Calculated properties

nickel monoaluminide (Pm-3m, #221), vacancy-mediated molybdenum diffusion, on the Al sublattice, in a pair with one Al vacancy | RPBE on r2SCAN geometries (remark: not checked against measurements) | Eb(solute–vacancy), with Eb > 0 for attraction: 0.28 eV